{"compound": "ordered SnS1.25Se0.75", "space_group": "Cm", "system": "ε_[100] = -1.6%, uniaxial", "method": "DFT (PBEsol)", "mean electron effective mass [m_e]": 0.37}